Computed values

According to hybrid DFT (HSE06), a Ga_Ge-Ga_Ge pair in germanium-I (remark: Ga_Ge–Ga_Ge(0) may not be converged; shallow levels aren't counted) has an upper limit of the stable charge-state range of 0 e.
At the DFT (r2SCAN) level, the (-1 1 2) surface plane of triclinic Gd3NbO7 (P-1) (top layer O, then O and O) shows an occupied surface-state energy relative to the VBM of 0.18 eV and a direction-averaged surface stress (tensile positive) of 2.6 N/m.